Relaxed structures from a DFT study of N on O's site next to interstitial H in La2O3 (P-3m1); on the O site with 6 La at a mean 2.73 Å

They can include metastable forms, forms that only their symmetry keeps from distorting, and reference structures, such as a clean host or a free molecule. Many lattices were held, and may come from another functional. Learned potentials proposed many of the starting structures, and made any amorphous part.

A supercell with the defect (1 H, 48 La, 1 N and 71 O atoms, charge +1, net moment 1 μB), relaxed in HSE06:
121
Lattice="0 13.6321 0 11.8057 -6.816 0 0 -6.816 -12.254" pbc="T T T"
O 9.87 -10.193 -12.238
O 3.923 -6.847 -12.223
O 7.874 -6.82 -12.232
O 1.936 -3.395 -12.233
O 9.817 -3.373 -12.249
O 3.933 0.004 -12.234
O 7.884 -0.036 -12.242
O 1.998 3.429 -12.237
H 11.772 -0.01 -11.253
La 5.946 -7.965 -10.732
La 9.831 -7.911 -10.732
La 3.921 -4.553 -10.732
La 7.842 -4.572 -10.73
La 0.032 -4.374 -10.692
La 9.696 -1.225 -10.707
La 1.981 -1.088 -10.731
La 5.866 -1.146 -10.732
La 3.967 2.249 -10.733
La 0.011 2.316 -10.745
La 7.909 2.258 -10.75
La 2.121 5.623 -10.689
O 9.931 1.096 -10.162
O 7.899 -9.103 -10.083
O 1.927 -5.701 -10.096
O 5.885 -5.696 -10.082
O 9.845 -5.646 -10.089
O 3.912 -2.279 -10.082
O 5.934 1.126 -10.092
O 1.969 1.169 -10.083
O 0.01 4.634 -10.143
O 7.794 -2.318 -10.047
O 0.005 -2.187 -10.044
O 3.999 4.512 -10.047
O 5.934 -7.961 -8.289
O 9.833 -7.919 -8.283
O 3.917 -4.553 -8.312
O 7.855 -4.562 -8.283
O 0.006 -4.482 -8.295
O 9.791 -1.162 -8.306
O 1.975 -1.1 -8.285
O 5.877 -1.136 -8.29
O 7.919 2.248 -8.338
O 0.003 2.324 -8.329
O 3.958 2.255 -8.29
O 2.02 5.658 -8.3
La 5.935 1.129 -7.651
La 9.87 1.119 -7.675
La 0.003 4.58 -7.669
La 1.96 7.946 -7.658
La 5.884 -5.695 -7.642
La 9.844 -5.645 -7.65
La 3.915 -2.275 -7.639
La 7.826 -2.29 -7.612
La 0.004 -2.216 -7.608
La 1.969 1.171 -7.645
La 3.983 4.522 -7.607
La 7.896 4.526 -7.646
O 11.802 0.002 -6.205
O 5.929 3.384 -6.15
O 7.862 -6.811 -6.081
O 1.977 -3.392 -6.125
O 5.887 -3.409 -6.126
O 9.835 -3.41 -6.124
O 0.001 0.04 -6.126
O 3.936 0.001 -6.082
O 7.866 0.005 -6.13
O 1.974 3.407 -6.128
O 9.829 3.413 -6.128
O 3.952 6.819 -6.13
La 9.817 -7.938 -4.62
La 3.922 -4.538 -4.61
La 7.849 -4.541 -4.626
La 11.803 -4.538 -4.613
La 1.972 -1.117 -4.605
La 5.882 -1.124 -4.601
La 9.822 -1.147 -4.616
La 3.957 2.267 -4.623
La 7.884 2.266 -4.616
La 11.804 2.271 -4.64
La 1.984 5.666 -4.614
La 5.918 5.7 -4.607
O 9.819 -5.661 -3.952
O 7.857 -2.269 -3.96
O 9.854 1.125 -3.966
O 1.981 1.157 -3.953
O 0 4.548 -3.958
O 3.95 4.544 -3.969
O 7.87 4.54 -3.951
O 11.801 4.537 -3.979
O 1.955 7.942 -3.972
O 3.916 -2.264 -3.933
O 5.915 1.14 -3.944
O 5.891 7.965 -3.943
O 11.797 -4.566 -2.155
O 7.858 -4.538 -2.167
O 5.894 -1.127 -2.16
O 9.827 -1.138 -2.178
O 3.957 2.285 -2.172
O 7.885 2.264 -2.168
O 11.804 2.269 -2.187
O 1.979 5.674 -2.177
O 5.903 5.693 -2.167
O 9.844 5.694 -2.194
O 3.92 9.086 -2.169
O 1.926 -1.111 -2.144
La 9.779 -5.658 -1.566
La 2.012 1.18 -1.554
La 11.78 4.494 -1.575
La 3.92 -2.269 -1.514
La 7.856 -2.26 -1.523
La 11.8 -2.269 -1.528
La 5.919 1.145 -1.517
La 9.843 1.121 -1.528
La 7.868 4.542 -1.529
La 3.951 4.553 -1.526
La 1.962 7.939 -1.529
La 5.882 7.963 -1.516
N 11.792 -6.811 -0.026
O 5.915 -3.415 -0.004
O 5.89 3.398 -0.007
O 0.005 6.839 -0.021
